{"compound": "Hf3TiPd12", "space_group": "P-3m1", "method": "DFT (r2SCAN)", "ρ_calc [g cm⁻³]": 12.43, "⟨d_NN⟩ [Å]": 2.787, "lattice parameter along the a axis [Å]": 5.595, "lattice constant c [Å]": 9.167, "average of the 12 shortest interatomic distances from the Hf site [Å]": 2.805}